Computed values

[r²SCAN] weberite-type TaSm3O7 (space group C2221), calculated at 600 K: median phonon mean free path for heat conduction = 16 nm, median velocity of the phonons responsible for heat conduction = 2.8 km/s, median lifetime of heat-carrying phonons = 6.4 ps
[r2SCAN+rVV10] ScBi3S6 (space group R-3), calculated at 300 K: phonon frequency at which cumulative κ_lat reaches 50% of the total = 24 cm^-1, phonon frequency at which cumulative κ_lat reaches 90% of the total = 81 cm^-1
[r²SCAN] GaAlS3 (space group Cc): average second-order on-site IFC of Ga atoms = 186 N/m, average second-order on-site IFC of Al atoms = 204 N/m, average second-order on-site IFC of S atoms = 159 N/m
[r²SCAN] NbFeAs (space group Pnma): average vibrational frequency of the niobium atoms = 156 cm^-1, average vibrational frequency of the iron atoms = 186 cm^-1, average vibrational frequency of the arsenic atoms = 205 cm^-1